Computed values

Within ωB97M-V without VV10//ωB97X-D3(BJ), gaseous SiMeI2 (name: diiodo(methyl)silicon) is found to have a dipole moment of 1.74 D. Within ωB97M-V without VV10//ωB97X-D3(BJ), gaseous CF2Br (name: bromodifluoromethyl radical) is found to have a dipole moment of 0.50 D. Within PBE0-D3(BJ), gaseous Se(CF3)Cl is found to have a dipole moment of 1.05 D, a HOMO energy of -7.48 eV, a computed HOMO-LUMO gap of 4.85 eV, a zero-point energy of 41.1 kJ/mol, a standard entropy at 298 K of 349 J/(mol K) and a harmonic wavenumber of the strongest infrared band of 1116 cm-1. Within ωB97X-D3(BJ), gaseous Hf(MeCp)2(CH3)(NH2) is found to have a dipole moment of 2.10 D. Within ωB97M-V without VV10//ωB97X-D3(BJ), gaseous BeF (name: beryllium monofluoride) is found to have a dipole moment of 1.35 D. Within PBE0-D3(BJ), gaseous Ni(CO)3(OH2) is found to have a dipole moment of 3.81 D, a HOMO energy of -6.81 eV, a computed HOMO-LUMO gap of 4.93 eV, a zero-point energy of 126.4 kJ/mol, a standard entropy at 298 K of 432 J/(mol K) and a harmonic wavenumber of the strongest infrared band of 2106 cm-1. gaseous SiBr2I (name: dibromoiodosilyl radical) was studied in ωB97M-V without VV10//ωB97X-D3(BJ), where its dipole moment equals 0.48 D. Within ωB97M-V without VV10//ωB97X-D3(BJ), gaseous Zr(MeCp)Me (name: methyl(methylcyclopentadienyl)zirconium) is found to have a dipole moment of 2.15 D. gaseous GaMe2I (name: iododimethylgallium) was studied in ωB97M-V without VV10//ωB97X-D3(BJ), where its dipole moment equals 2.77 D. gaseous In(iPr-fmd)2 (name: bis(N,N'-diisopropylformamidinato)indium) was studied in ωB97M-V without VV10//ωB97X-D3(BJ), where its dipole moment equals 1.33 D. gaseous MgC17H33NO3, the monomer of Mg2(thd)2(dmamp)2 (from the crystal with space group P-1, 1 formula unit per primitive cell) was studied in rev-vdW-DF2, where its dipole moment equals 4.81 D. Within ωB97X-D3(BJ), gaseous CoCp(CO) is found to have a dipole moment of 1.00 D. Within scalar-relativistic r²SCAN, the Ne–As pair (neutral atoms, isolated) (positive sign corresponds to δ+ on As, lowest electronic state obtained) is found to have a dipole moment (1.6 Å apart) of -2.62 D, a dipole moment (1.8 Å apart) of -1.93 D, a dipole moment (2 Å apart) of -1.67 D, a dipole moment (2.2 Å apart) of -1.15 D, a dipole moment (2.4 Å apart) of -0.76 D and a dipole moment (2.6 Å apart) of -0.49 D. Within scalar-relativistic r²SCAN, the Be–Hg pair (neutral atoms, isolated) (positive sign corresponds to δ+ on Hg, lowest electronic state obtained) is found to have a dipole moment (1.6 Å apart) of 1.37 D, a dipole moment (1.8 Å apart) of 1.16 D, a dipole moment (2 Å apart) of 0.97 D, a dipole moment (2.2 Å apart) of 0.80 D, a dipole moment (2.4 Å apart) of 0.63 D and a dipole moment (2.6 Å apart) of 0.48 D. gaseous SiH2Br2 was studied in PBE0-D3(BJ), where its dipole moment equals 1.04 D, its HOMO energy equals -8.60 eV, its computed HOMO-LUMO gap equals 7.78 eV, its zero-point energy equals 50.9 kJ/mol and its standard entropy at 298 K equals 310 J/(mol K). gaseous AlH2(N(CH3)2) was studied in PBE0-D3(BJ), where its dipole moment equals 0.97 D, its HOMO energy equals -6.48 eV, its computed HOMO-LUMO gap equals 5.61 eV, its zero-point energy equals 251.5 kJ/mol and its standard entropy at 298 K equals 313 J/(mol K). the Sc–Xe pair (neutral atoms, isolated) (positive sign corresponds to δ+ on Xe, lowest electronic state obtained) was studied in scalar-relativistic r²SCAN, where its dipole moment (1.2 Å apart) equals 1.49 D, its dipole moment (1.3 Å apart) equals -0.08 D, its dipole moment (1.4 Å apart) equals -1.24 D, its dipole moment (1.5 Å apart) equals -1.40 D, its dipole moment (1.6 Å apart) equals -0.92 D and its dipole moment (1.8 Å apart) equals 0.32 D. Within scalar-relativistic r²SCAN, an isolated pair of neutral B and Te atoms (lowest electronic state found, positive if the Te end is positive) is found to have a dipole moment (1.6 Å apart) of 0.80 D and a dipole moment (1.8 Å apart) of 0.42 D. Within scalar-relativistic r²SCAN, the P–Ca pair (neutral atoms, isolated) (positive sign corresponds to δ+ on Ca, lowest electronic state obtained) is found to have a dipole moment (1.6 Å apart) of 2.74 D, a dipole moment (1.8 Å apart) of 5.88 D, a dipole moment (2 Å apart) of 7.91 D and a dipole moment (2.2 Å apart) of 6.87 D. gaseous InH2(OiPr) was studied in PBE0-D3(BJ), where its dipole moment equals 1.56 D, its HOMO energy equals -7.33 eV, its computed HOMO-LUMO gap equals 5.79 eV, its zero-point energy equals 286.9 kJ/mol, its standard entropy at 298 K equals 374 J/(mol K) and its harmonic wavenumber of the strongest infrared band equals 545 cm-1. Within ωB97M-V without VV10//ωB97X-D3(BJ), gaseous TaCl5(thf) (name: pentachloro(tetrahydrofuran)tantalum) is found to have a dipole moment of 6.23 D. gaseous AlCl2(NMe2) (name: dichloro(dimethylamido)aluminium) was studied in ωB97M-V without VV10//ωB97X-D3(BJ), where its dipole moment equals 2.24 D. the Mo–Cs pair (neutral atoms, isolated) (positive sign corresponds to δ+ on Cs, lowest electronic state obtained) was studied in scalar-relativistic r²SCAN, where its dipole moment (0.35 Å apart) equals -4.32 D, its dipole moment (0.4 Å apart) equals -4.17 D, its dipole moment (0.45 Å apart) equals -3.70 D, its dipole moment (0.5 Å apart) equals -3.38 D, its dipole moment (0.6 Å apart) equals 1.56 D and its dipole moment (0.7 Å apart) equals -1.31 D. Within ωB97M-V without VV10//ωB97X-D3(BJ), gaseous GeO(OH) (name: hydroxooxogermanium) is found to have a dipole moment of 1.73 D.